Calculated properties

According to r2SCAN, ZnP2S6 (C2/c) has an elastic tensor component C11 of 56.2 GPa, an elastic tensor component C12 of 16.8 GPa, an elastic tensor component C13 of 16.5 GPa, an elastic tensor component C22 of 41.1 GPa, an elastic tensor component C23 of 22.8 GPa and an elastic tensor component C33 of 49.5 GPa.

According to r2SCAN, Nb4InC2P (P-6m2) has an elastic tensor component C11 of 316 GPa, an elastic tensor component C12 of 84.5 GPa, an elastic tensor component C13 of 147 GPa, an elastic tensor component C33 of 304 GPa and an elastic tensor component C44 of 133 GPa.

According to r2SCAN, Pr2MgIrO6 (P21/c) has an elastic tensor component C44 of 86.0 GPa, an elastic tensor component C55 of 56.5 GPa, an elastic tensor component C66 of 89.5 GPa, an elastic tensor component C15 of -9.5 GPa, an elastic tensor component C25 of -7.1 GPa and an elastic tensor component C35 of 13.2 GPa.

According to r2SCAN, La2CuSi2 (C2/m) has an elastic tensor component C46 of -7.2 GPa.

At the r2SCAN level, Ba4MgSi2N6 (Fddd) shows an elastic tensor component C44 of 20.2 GPa, an elastic tensor component C55 of 17.1 GPa and an elastic tensor component C66 of 21.2 GPa.

According to r2SCAN, CaIrZnAl (C2/m) has an elastic tensor component C11 of 83.5 GPa, an elastic tensor component C12 of 27.6 GPa, an elastic tensor component C13 of 27.8 GPa, an elastic tensor component C22 of 122 GPa, an elastic tensor component C23 of 59.4 GPa and an elastic tensor component C33 of 94.5 GPa.

According to r2SCAN+rVV10, C20H30MnN16O4S2 (P-1) has an elastic tensor component C11 of 17.2 GPa, an elastic tensor component C12 of 11.5 GPa, an elastic tensor component C13 of 12.1 GPa, an elastic tensor component C22 of 21.1 GPa, an elastic tensor component C23 of 13.0 GPa and an elastic tensor component C33 of 28.7 GPa.

At the r2SCAN+rVV10 level, C4H4ClCuN2S (P-1) shows an elastic tensor component C44 of 17.7 GPa, an elastic tensor component C55 of 8.2 GPa, an elastic tensor component C66 of 8.8 GPa, an elastic tensor component C14 of -2.7 GPa, an elastic tensor component C15 of -1.9 GPa and an elastic tensor component C16 of 1.0 GPa.

At the r2SCAN level, Ba2Mn2P2N (C2/m) shows an elastic tensor component C44 of 33.0 GPa, an elastic tensor component C55 of 37.6 GPa, an elastic tensor component C66 of 41.1 GPa, an elastic tensor component C15 of -2.7 GPa, an elastic tensor component C25 of 9.8 GPa and an elastic tensor component C35 of -5.8 GPa.

At the r2SCAN level, Ba3CuTa2O9 (C2/m) (remark: elastically unstable) shows an elastic tensor component C46 of 67.5 GPa.

According to r2SCAN+rVV10, Ba2BiAlS5 (Cmc21) has an elastic tensor component C44 of 19.2 GPa, an elastic tensor component C55 of 38.4 GPa and an elastic tensor component C66 of 28.4 GPa.

At the r2SCAN level, FeGeP6 (C2/m) shows an elastic tensor component C46 of -6.8 GPa.

According to r2SCAN+U, FeGeF6 (P-1) has an elastic tensor component C44 of 44.6 GPa, an elastic tensor component C55 of 28.3 GPa, an elastic tensor component C66 of 17.0 GPa, an elastic tensor component C14 of -29.3 GPa, an elastic tensor component C15 of 1.4 GPa and an elastic tensor component C16 of 10.8 GPa.

At the r2SCAN level, TaGe (P213) shows an elastic tensor component C11 of 343 GPa, an elastic tensor component C12 of 110 GPa and an elastic tensor component C44 of 88.2 GPa.

At the r2SCAN level, RbSrIrH6 (F-43m) shows an elastic tensor component C11 of 61.8 GPa, an elastic tensor component C12 of 22.4 GPa and an elastic tensor component C44 of 14.6 GPa.

According to r2SCAN, YPt2GeSi (P4/nmm) has an elastic tensor component C11 of 215 GPa, an elastic tensor component C12 of 94.5 GPa, an elastic tensor component C13 of 145 GPa, an elastic tensor component C33 of 226 GPa, an elastic tensor component C44 of 50.9 GPa and an elastic tensor component C66 of -0.6 GPa.

According to r2SCAN, Ti4C2PSe (P-6m2) has an elastic tensor component C11 of 331 GPa, an elastic tensor component C12 of 93.8 GPa, an elastic tensor component C13 of 110 GPa, an elastic tensor component C33 of 365 GPa and an elastic tensor component C44 of 161 GPa.

At the r2SCAN+rVV10 level, Au2TeSe (Cm) shows an elastic tensor component C46 of 5.4 GPa.

At the r2SCAN+rVV10 level, CsAgUTe3 (Cmcm) shows an elastic tensor component C44 of 12.6 GPa, an elastic tensor component C55 of 16.0 GPa and an elastic tensor component C66 of 15.7 GPa.

According to r2SCAN+U, V4(P4O13)(PO4)(P2O7) (P-1) has an elastic tensor component C45 of -3.9 GPa, an elastic tensor component C46 of -1.2 GPa and an elastic tensor component C56 of -11.1 GPa.

At the r2SCAN+rVV10 level, C8H20N2O4 (P-1) shows an elastic tensor component C44 of 5.8 GPa, an elastic tensor component C55 of 6.4 GPa, an elastic tensor component C66 of 6.1 GPa, an elastic tensor component C14 of -0.2 GPa, an elastic tensor component C15 of 3.0 GPa and an elastic tensor component C16 of 1.3 GPa.

At the r2SCAN level, Ti2Rh5Sn (Pbam) shows an elastic tensor component C11 of 355 GPa, an elastic tensor component C12 of 120 GPa, an elastic tensor component C13 of 161 GPa, an elastic tensor component C22 of 364 GPa, an elastic tensor component C23 of 167 GPa and an elastic tensor component C33 of 325 GPa.

At the r2SCAN level, Sr2Pd2In (C2/c) shows an elastic tensor component C11 of 84.2 GPa, an elastic tensor component C12 of 34.9 GPa, an elastic tensor component C13 of 48.1 GPa, an elastic tensor component C22 of 81.6 GPa, an elastic tensor component C23 of 38.7 GPa and an elastic tensor component C33 of 88.3 GPa.

According to r2SCAN+rVV10, InSbO3 (R-3) has an elastic tensor component C11 of 148 GPa, an elastic tensor component C12 of 52.2 GPa, an elastic tensor component C13 of 15.6 GPa, an elastic tensor component C33 of 23.2 GPa, an elastic tensor component C44 of 11.0 GPa and an elastic tensor component C14 of 2.4 GPa.